Simulation summary

orthorhombic molybdenum(III) bromide in Pmmn, #59 | r2SCAN0 | Mo spin moment: 2.15 μ_B
Ir3Ge7-type trimolybdenum heptaantimonide | HSE | Mo spin moment: 0.00 μ_B
Mo2S3 in P21/m | HSE06+D3 | Mo spin moment: 0.39 μ_B
red bronze KMo3O9 in C2/m | PBE+U | Mo spin moment: 0.39 μ_B
tetragonal dimolybdenum nitride | OFR2 | Mo spin moment: 0.00 μ_B
cubic Mo4GaS8 | LDA | Mo spin moment: 0.13 μ_B
monoclinic molybdenum(V) fluoride in C2/m, #12 | PBE+D3 (remark: D3 may have made this false) | Mo spin moment: 0.44 μ_B
monoclinic molybdenum oxide dichloride in C2/m, #12 | HSE | Mo spin moment: 0.74 μ_B
orthorhombic molybdenum(II) iodide in Cmce, #64 | SCAN | Mo spin moment: 0.00 μ_B
δ-molybdenum mononitride in P63mc, #186 | GGA-PBE | Mo spin moment: 0.00 μ_B
hexagonal Mo5Ge3 in P63/mcm, #193 | optB86b-vdW | Mo spin moment: 0.00 μ_B
monoclinic molybdenum(IV) oxide in P21/c, #14 | r2SCAN+U | Mo spin moment: 1.24 μ_B